{"compound": "BeCdPH", "space_group": "P3m1", "method": "PET-OMAD-S (machine-learned potential)", "atomic volume [Å³ per atom]": 13}
{"compound": "GaInTe5", "space_group": "I-4", "method": "LDA", "hole effective mass (harmonic mean over directions) [m_e]": 0.258, "G_H [GPa]": 19.41, "isotropic Young's modulus in the Voigt–Reuss–Hill (VRH) scheme [GPa]": 46.37, "maximum zone-centre vibrational frequency of the computational cell [cm-1]": 215.3, "Poisson's ratio from the Hill-averaged bulk and shear moduli": 0.195, "v_L (polycrystal) [km s⁻¹]": 2.824}
{"compound": "Ti2HfGeO8", "space_group": "Cmm2", "method": "GAM", "remark": "doubtful: it includes the strain energy of another functional's geometry", "E_f [eV/atom]": -2.4}
{"compound": "Bi2PdSrO6", "space_group": "R3", "method": "r²SCAN+D3(BJ)-ATM", "atomic volume [Å³ per atom]": 15}
{"compound": "SbCrO3", "space_group": "R3c", "method": "PBEsol+SOC", "max. atomic spin moment m_s [μ_B]": 2.629, "maximum on-site orbital magnetic moment (absolute value) [μ_B]": 0.034}
{"compound": "MgCa2O3", "space_group": "P-3m1", "method": "SevenNet-0 (machine-learned potential)", "atomic volume [Å³ per atom]": 13}
{"compound": "V2Ta2CN", "space_group": "Pm", "method": "BLYP", "average DOS within approximately ±0.2 eV of the Fermi level [states/eV per atom]": 0.562}
{"compound": "HgCd2Se3", "space_group": "Cmc2_1", "method": "HSE06", "calculated electronic band gap [eV]": 1.0}